First-principles data

Calculations on Br3ClKPdTl (Pm) with SCAN+rVV10 yield an energy of mixing from Tl2PdClBr3 and K2PdClBr3 in the Amm2 structure of 1.502 meV/atom.